Calculated properties

We ran optB88-vdW//rev-vdW-DF2 on cyclo[C(CH3)(SiCl2)CHCHCHCH] adsorbed on Si-terminated ZrSi2(021) (axes c < a < b) (remark: the same calculation in rev-vdW-DF2 missed its lab check) and found that its ΔE_form (ref. CH4(g), SiH4(g), HCl(g), H2(g)) is 3.35 eV.
We ran hybrid DFT (HSE06) on chlorine interstitial defect in amorphous In-Ga-Zn oxide of metal composition In:Ga:Zn = 1:3:2 (at a site where it rests at charge -1 as a chloride ion, with Cl bonded to Zn at 2.37 Å, Ga at 2.60 Å, In at 2.89 Å, Fermi level at the conduction band minimum, against ½Cl2) (remark: a learned potential made the glass; not checked against measurements; one site in one model) and found that its formation energy of the defect in the -1 charge state is -1.39 eV.
When SiH3* on tetragonal MoSi2(110) (Mo/Si termination) is calculated with r²SCAN+rVV10//rev-vdW-DF2 (remark: the same calculation in rev-vdW-DF2 missed its lab check), the reaction energy of formation from gaseous SiH4 and gaseous H2 is -1.04 eV.
When one Cl atom replacing one O atom in a-In2O3 (O site initially coordinated by four In (2.10, 2.18, 2.21, 2.22 Å), Fermi level at the CBM, chemical potentials from ½Cl2 and ½O2) is calculated with DD-PBE0 (remark: a learned potential made the glass; not checked against measurements; one site in one model), the formation energy of the defect in the +1 charge state is 1.41 eV.
When oxygen adatom on the aluminum-terminated Al3Ti(110) surface is calculated with r²SCAN+rVV10//rev-vdW-DF2 (remark: the same calculation in rev-vdW-DF2 missed its lab check), the reaction energy of formation from gaseous H2O and gaseous H2 is -1.88 eV.
We ran optB88-vdW//rev-vdW-DF2 on the cyclo-CH2CH2CH2CH2CH2CH adsorption structure on Mo(321) (remark: the same calculation in rev-vdW-DF2 missed its lab check) and found that its reaction energy of formation from gaseous CH4 and gaseous H2 is 3.13 eV.
We ran optB88-vdW//rev-vdW-DF2 on Sc(CH3NCH2)(N(CH3)2)2(ads) on Al3Sc(111) with Al/Sc surface termination (remark: the same calculation in rev-vdW-DF2 missed its lab check) and found that its formation energy relative to Sc(s), CH4(g), NH3(g) and H2(g) is 2.10 eV.
When CH3N(CH2)NH2_ads on rhodium (111) is calculated with RPBE//rev-vdW-DF2 (remark: the same calculation in rev-vdW-DF2 missed its lab check), the E_f [CH4(g)/NH3(g)/H2(g) reference] is 3.82 eV.
When cyclo[CH2CH2CH2CH2CH]* on Si/Ti-terminated Ti5Si3(0001) is calculated with r²SCAN+rVV10//rev-vdW-DF2 (remark: the same calculation in rev-vdW-DF2 missed its lab check; run without spin, with rev-vdW-DF2's change with spin added; the program warned about an electronic state), the reaction energy of formation from gaseous CH4 and gaseous H2 is 2.57 eV.
When CH3CNHCH3_ads on ruthenium (0001) is calculated with optB88-vdW//rev-vdW-DF2 (remark: the same calculation in rev-vdW-DF2 missed its lab check), the E_f [CH4(g)/NH3(g)/H2(g) reference] is 1.63 eV.
We ran HISS on a substitutional fluorine impurity (F_O) in amorphous In-Ga-Zn-O of composition In:Ga:Zn = 2:1:1 (O position with first-shell In at 2.02, 2.06, 2.12 Å in the undefected host, EF at the CB minimum, (1/2)F2 and (1/2)O2 as energy references) (remark: a learned potential made the glass; not checked against measurements; one site in one model; the ion has left its site, so it's more like an interstitial near a neutral vacancy) and found that its formation energy of the defect in the -1 charge state is -0.36 eV.
When SiH2I on Ni/Si-terminated NiSi(111) with preadsorbed Cp (1.9 nm⁻²) (A = 1.54 nm²) is calculated with RPBE//rev-vdW-DF2 (remark: the same calculation in rev-vdW-DF2 missed its lab check on clean surfaces), the E_f [SiH4(g)/HI(g)/H2(g) reference] is -1.15 eV.
When CH3CH(CH2)NC(CH3)O_ads on cobalt (0001) is calculated with optB88-vdW//rev-vdW-DF2 (remark: the same calculation in rev-vdW-DF2 missed its lab check), the ΔE_form (ref. CH4(g), NH3(g), H2O(g), H2(g)) is 3.68 eV.
We ran optB88-vdW//rev-vdW-DF2 on Ta(C2H5)Cl4 adsorbed on Al-terminated Al3Ta(110) (remark: the same calculation in rev-vdW-DF2 missed its lab check) and found that its formation energy relative to Ta(s), CH4(g), HCl(g) and H2(g) is -4.07 eV.
We ran HSE06 (relaxed in HSE06) on an O vacancy holding one H in amorphous Ga-Zn oxide (Ga:Zn = 1:2) (mean over sites, Fermi level at the conduction band minimum, against ½O2 and ½H2) (remark: a learned potential made the glass; not checked against measurements) and found that its formation energy of the defect in the +1 charge state is 3.55 eV.
When CH3C(CH)O_ads on iridium (211) is calculated with RPBE//rev-vdW-DF2 (remark: the same calculation in rev-vdW-DF2 missed its lab check), the E_f [CH4(g)/H2O(g)/H2(g) reference] is 2.95 eV.
We ran rev-vdW-DF2 on CH2C(O)CHCCH* on ScSi(010) (Sc/Si termination, cell with c < a < b) (remark: this method missed its lab check) and found that its E_f [CH4(g)/H2O(g)/H2(g) reference] is 4.40 eV.
When interstitial F in amorphous In-Ga oxide (In:Ga = 3:1) (at a site where it rests at charge -1 as a fluoride ion, with F bonded to In at 2.13 Å, In at 2.22 Å, Ga at 2.33 Å, Fermi level at the conduction band minimum, against ½F2) is calculated with hybrid DFT (HSE06) (remark: a learned potential made the glass; not checked against measurements; one site in one model), the formation energy of the defect in the -1 charge state is -2.74 eV.
We ran rev-vdW-DF2 on CH2C on Mo/N-terminated β-Mo2N(001) (remark: this method missed its lab check) and found that its reaction energy of formation from gaseous CH4 and gaseous H2 is 1.20 eV.
When Cp adsorbed on Si-terminated Mo3Si(110) is calculated with rev-vdW-DF2 (remark: this method missed its lab check), the reaction energy of formation from gaseous CH4 and gaseous H2 is 5.17 eV.
When an O vacancy holding one H in amorphous Ga-Zn oxide (Ga:Zn = 1:5) (mean over 5 sites with 4 Zn around the site, Fermi level at the conduction band minimum, against ½O2 and ½H2) is calculated with hybrid DFT (HSE06) (remark: a learned potential made the glass; not checked against measurements; some of its traps are shallow in r2SCAN, and may ionise in a larger cell), the formation energy of the defect in the -1 charge state is 4.15 eV.
We ran RPBE//rev-vdW-DF2 on cyclo[C(CH3)(SiCl2)CHCHCHCH] on Si-terminated PtSi(011) (axes b < a < c) (remark: the same calculation in rev-vdW-DF2 missed its lab check) and found that its ΔE_form (ref. CH4(g), SiH4(g), HCl(g), H2(g)) is 5.26 eV.
When interstitial O in non-crystalline InGaZnO4 (at a site where it rests at charge 0 as a peroxide ion, with O bonded to Ga at 2.00 Å, Zn at 2.28 Å, and O bonded to Ga at 1.93 Å, Zn at 2.14 Å, In at 2.43 Å, Fermi level at the conduction band minimum, against ½O2) is calculated with DD-PBE0 (remark: a learned potential made the glass; not checked against measurements, and a related check on crystals missed; one site in one model), the formation energy of the defect in the 0 charge state is 0.76 eV.
We ran hybrid DFT (HSE06) on oxygen vacancy (V_O) close to the interface between amorphous HfO2 and amorphous InGaZnO4 (distance to interface 2 = 0.7 Å, in a-HfO2, neighbors 2 × Hf, 1 × Zn, EF − E_VBM(a-InGaZnO4) = 0, μ from the O2 molecule) (remark: one site in one model; not checked against measurements) and found that its formation energy, charge state 0 is 4.79 eV.
We ran r²SCAN+rVV10//rev-vdW-DF2 on CuH_ads on copper (111) (remark: the same calculation in rev-vdW-DF2 missed its lab check) and found that its formation energy with respect to solid Cu and gas-phase H2 is 0.82 eV.
We ran RPBE//rev-vdW-DF2 on Al(N(CH3)3) adsorbed on W(110) (remark: the same calculation in rev-vdW-DF2 missed its lab check) and found that its formation energy relative to Al(s), CH4(g), NH3(g) and H2(g) is 1.74 eV.
We ran r²SCAN+rVV10//rev-vdW-DF2 on adsorbed CHC on Hf/N-terminated HfN(100) (remark: the same calculation in rev-vdW-DF2 missed its lab check; the program warned about an electronic state) and found that its reaction energy of formation from gaseous CH4 and gaseous H2 is 3.15 eV.
When adsorbed CH3C(C)NCHCHN on Al/Ni-terminated NiAl(110) is calculated with RPBE//rev-vdW-DF2 (remark: the same calculation in rev-vdW-DF2 missed its lab check), the E_f [CH4(g)/NH3(g)/H2(g) reference] is 8.66 eV.
When a substitutional fluorine impurity (F_O) in amorphous In-Ga-Zn-O of composition In:Ga:Zn = 2:3:1 (mean over sites, Fermi level at the conduction band minimum, against ½F2 and ½O2) is calculated with DD-PBE0 (remark: a learned potential made the glass; not checked against measurements), the formation energy of the defect in the +1 charge state is -0.22 eV.
When CH3NCH adsorbed on Al/Rh-terminated RhAl(110) is calculated with r²SCAN+rVV10//rev-vdW-DF2 (remark: the same calculation in rev-vdW-DF2 missed its lab check), the E_f [CH4(g)/NH3(g)/H2(g) reference] is 2.15 eV.
When interstitial-type O defect near the boundary of non-crystalline HfO2 on non-crystalline SiO2 (2.2 Å into the amorphous SiO2 from interface 2, bonded to 1 O + 1 Si at charge 0, bonded to 1 Hf + 1 Si at charge -2, Fermi level at the VBM of amorphous HfO2, against O2 molecules) is calculated with HISS (remark: one site in one model; includes a wider rearrangement of the stack; not converged with the cell's size; not checked against measurements), the formation energy, charge state -2 is 4.89 eV.
We ran r²SCAN+rVV10//rev-vdW-DF2 on SiCl2SiCl3 adsorbed on Si-terminated CoSi2(111) precovered with 2.0 Co(Cp) per nm² (A = 1.49 nm²) (remark: the same calculation in rev-vdW-DF2 missed its lab check on clean surfaces) and found that its E_f [HCl(g)/SiH4(g)/H2(g) reference] is -5.84 eV.